{"formula": "W2SeTe3", "case": "Sb substituting for Te (site 1 of 3) in a sheet, 1 in 18", "xc": "optPBE-vdW", "remark": "doubtful", "work function Φ [eV]": 4.87}
{"formula": "NbMo₂Se₆", "sg": "Cm", "case": "freestanding sheet, layer number N = 1", "xc": "LDA", "work function Φ [eV]": 5.68}
{"formula": "TaNb₂Si₂", "sg": "P4/mbm", "case": "(1 0 1)-oriented surface, slab thickness = 12.3 Å", "xc": "HSE12", "work function Φ [eV]": 3.82}
{"formula": "orthorhombic CaVO3", "sg": "Pnma", "case": "(100) surface, 8.0 Å film", "xc": "r2SCAN+D3(BJ)", "work function Φ [eV]": 4.08}
{"formula": "TiMoSe4", "case": "As substituting for Se (next to 1 Mo and 2 Ti) in a sheet, 4.17% As", "xc": "v2-sregTM", "work function Φ [eV]": 5.68}
{"formula": "YSc₂S₃", "sg": "P-3m1", "case": "(11-20)-oriented surface, slab thickness = 7.4 Å", "xc": "LDA", "work function Φ [eV]": 3.24}
{"formula": "Pt₂Cu", "sg": "Cmcm", "case": "(0 0 1)-oriented surface, slab thickness = 5.8 Å", "xc": "r²SCAN", "work function Φ [eV]": 5.42}
{"formula": "YPd₂Si₂", "case": "film with its surfaces parallel to the (100) planes, thickness of about 8 Å, with substitution of the outermost Pd by Pt", "xc": "r²SCAN", "work function Φ [eV]": 4.33}
{"formula": "Ru₂NiCu", "sg": "P4/mmm", "case": "(1 1 0)-oriented surface, slab thickness = 9.0 Å", "xc": "r²SCAN", "work function Φ [eV]": 4.81}
{"formula": "TiNb₂Mo₃", "sg": "Amm2", "case": "(1 1 0)-oriented surface, slab thickness = 7.8 Å", "xc": "GGA-PBEsol", "work function Φ [eV]": 3.88}
{"formula": "Sc2ZrGa2", "sg": "P4/mbm", "case": "(101) surface, 12.3 Å film", "xc": "GGA-PBEsol", "work function Φ [eV]": 3.50}
{"formula": "HfVS₂Se₂", "case": "vanadium-site In in a sheet, 1 in every 6 substituted", "xc": "r²SCAN", "work function Φ [eV]": 6.04}
{"formula": "ZrVTe₄", "case": "Te-site Br (next to 1 V and 2 Zr) in a sheet, 1 in every 24 substituted", "xc": "GGA-PBEsol", "work function Φ [eV]": 4.81}
{"formula": "AuInSb", "sg": "P3m1", "case": "(11-20)-oriented surface, slab thickness = 10.1 Å", "xc": "r²SCAN", "work function Φ [eV]": 4.54}
{"formula": "YSc₂CuAl₃Ge₂", "sg": "Amm2", "case": "(0 1 0)-oriented surface, slab thickness = 11.8 Å", "xc": "r²SCAN", "work function Φ [eV]": 3.45}
{"formula": "LaNi₃Zn₂", "case": "film with its surfaces parallel to the (110) planes, film thickness ~12 Å, plane indexed on the ordered lattice, Cu replacing the outermost Ni atoms", "xc": "HSE12", "work function Φ [eV]": 3.39}
{"formula": "ZrCuGa", "sg": "Pnma", "case": "(0 1 0)-oriented surface, slab thickness = 6.2 Å", "xc": "HSE", "work function Φ [eV]": 4.36}
{"formula": "NbCuSn", "sg": "Pnma", "case": "(0 1 0)-oriented surface, slab thickness = 3.9 Å", "xc": "r2SCAN+D3(BJ)-ATM", "work function Φ [eV]": 4.41}
{"formula": "CaMgGa₂", "sg": "Fm-3m", "case": "(1 1 0)-oriented surface, slab thickness = 9.8 Å", "xc": "HSE", "remark": "doubtful", "work function Φ [eV]": 3.25}
{"formula": "V₄AuAlC₂", "sg": "P-6m2", "case": "(11-20)-oriented surface, slab thickness = 4.3 Å", "xc": "GGA-PBEsol", "work function Φ [eV]": 4.31}
{"formula": "Ca2W2N5", "sg": "C2/m", "case": "(001) surface, 11.4 Å film", "xc": "GGA-PBEsol", "work function Φ [eV]": 2.94}
{"formula": "YMnNiGe₂", "sg": "I-4m2", "case": "(1 0 0)-oriented surface, slab thickness = 8.0 Å", "xc": "GGA-PBEsol", "work function Φ [eV]": 4.09}
{"formula": "YCu₄Zn₂", "sg": "I4/mmm", "case": "(1 0 1)-oriented surface, slab thickness = 7.8 Å", "xc": "HISS", "work function Φ [eV]": 4.51}
{"formula": "NbW2", "sg": "P-3m1", "case": "(0001) surface, 11.0 Å film", "xc": "HSE", "work function Φ [eV]": 3.46}
{"formula": "YPd₃Au₄", "sg": "I4/mmm", "case": "(1 0 0)-oriented surface, slab thickness = 8.1 Å", "xc": "HSE", "work function Φ [eV]": 4.52}
{"formula": "La₃Pt₂Cu₄", "case": "film with its surfaces parallel to the (001) planes, film thickness ca. 8 Å, Miller–Bravais indices {10-11} in the hexagonal parent, Ag substitution at the outermost Cu positions", "xc": "GGA-PBEsol", "work function Φ [eV]": 3.54}
{"formula": "Ca₂Ni₂Zn", "sg": "Immm", "case": "(1 0 0)-oriented surface, slab thickness = 4.1 Å", "xc": "GGA-PBEsol", "work function Φ [eV]": 3.21}
{"formula": "UPdSn", "sg": "P6₃/mmc", "case": "(10-10)-oriented surface, slab thickness = 4.3 Å", "xc": "GGA-PBEsol", "work function Φ [eV]": 4.60}
{"formula": "Ti₂NbRu₃", "sg": "P4/mmm", "case": "(1 0 1)-oriented surface, slab thickness = 8.7 Å", "xc": "BEEF-vdW", "work function Φ [eV]": 4.03}
{"formula": "Rb₃As₂", "sg": "C2/c", "case": "(1 1 0)-oriented surface, slab thickness = 6.3 Å", "xc": "N12", "work function Φ [eV]": 1.54}
{"formula": "PtAg2", "case": "(10-11) film, about 11 Å thick ({511} on the underlying cubic axes), with Pd for the outermost Ag", "xc": "GGA-PBEsol", "work function Φ [eV]": 5.15}
{"formula": "Pd₂Au₄In₃", "sg": "C2/c", "case": "(0 0 1)-oriented surface, slab thickness = 5.1 Å", "xc": "r²SCAN", "work function Φ [eV]": 4.55}